Computed values

| Compound | Space group | Case | Theory | Remark | Result | experiment |
|---|---|---|---|---|---|---|
| WSiC2 | P3m1 | under biaxial strain of -1.2% in the (10-10) plane | PET-MAD-S 1.6 (machine-learned potential) | - | strain energy 4.599 meV per atom; avg. in-plane stress (+ = tension) -5.411 GPa | - |
| ordered VSe0.5S0.5 | Pmmn | +1.6% (010) biaxial strain, out-of-plane dimension fixed | PBEsol | - | avg. NN distance rNN 2.361 angstrom; minimum first-shell coordination distance d_min of S 2.292 angstrom; distance from S to its farthest first-shell neighbor 2.332 angstrom | - |
| ordered Ta0.25Nb0.75N | P-6m2 | uniaxial strain ε = +1.5% along [0001] | PBEsol | - | strain energy 5.366 meV per atom; axial stress under uniaxial loading (tensile positive) 11.12 GPa | - |
| EuGd2F8 | C2/m | - | PBE+U | - | magnetic moment 1.91 μ_B/atom | - |
| L10 NiFe | P4/mmm | - | r²SCAN | - | average DOS within approximately ±0.2 eV of the Fermi level 0.593 states/eV per atom; average Fermi velocity 5.316 10⁵ m/s; spin polarisation of the electronic states near the Fermi level -56.56 %; largest single-site spin moment (m_max) 2.910 μ_B | Fe0.5Ni0.5 (alloy, Fm-3m): ordered moment 2.54 μB (single crystal, for Fe, 300 K, disordered, neutron scattering) |
| In2AlAs3 | I-4m2 | - | r²SCAN | - | lowest Γ-point phonon frequency excluding acoustic modes (imaginary reported as negative) 55.17 cm⁻¹ | - |
| 14H-SiC | - | under biaxial strain of +1% in the (0001) plane | Tersoff (force field) | - | strain energy 3.713 meV per atom; avg. in-plane stress (+ = tension) 5.809 GPa | - |
| MgMn6Sn6 | P6/mmm | - | PBE | - | ΔHf 0.00 eV/atom | - |
| ordered GaP0.5As0.5 | Pmn2_1 | under biaxial strain of -2% in the (001) plane | r²SCAN | - | cell volume per atom 20.9 Å^3/atom | - |
| MgHf2O5 | Cmcm | under biaxial strain of +1% in the (010) plane | SevenNet-0 (machine-learned potential) | - | cell volume per atom 13.7 Å^3/atom | - |
| InOH | Fddd | - | BLYP | - | B0 97 GPa | - |
| CaBeO4 | P2_1/c | - | MACE-MPA-0+D3(BJ) (machine-learned potential) | - | ΔHf -1.73 eV/atom | - |
| MgNiO2 | C2/m | - | PBE | doubtful; without LO-TO splitting | highest optical phonon frequency at Γ 543 cm⁻¹ | - |
| Si-I | - | - | r²SCAN | - | Poisson's ratio νH in the Hill approximation 0.212; hardness (Vickers, empirical estimate) 10.47 GPa; longitudinal sound velocity vl (polycrystalline) 9.054 km/s; transverse elastic wave velocity in the polycrystal 5.470 km/s; θD^el 662.0 K | Poisson's ratio 0.22 (diamond, single crystal), Knoop hardness 1150 kgf/mm² (cubic, 298 K), longitudinal speed of sound 8.95 km/s (298 K, isotropic average from elastic moduli), transverse speed of sound 5.35 km/s (298 K, isotropic average from elastic moduli), Debye temperature 645 K (cubic, single crystal) |
| Ir2GaPb | P-6m2 | - | PBE | - | mass density 14.29 g/cm3; avg. NN distance rNN 2.639 angstrom; a 3.929 angstrom; lattice parameter c 5.748 angstrom; Pb-site bond length averaged over the 6 nearest neighbours 2.764 angstrom | - |
| WN | P6_3mc | under biaxial strain of -1.2% in the (0001) plane | PBEsol | - | lowest Γ-point phonon frequency excluding acoustic modes (imaginary reported as negative) 78.02 cm⁻¹ | - |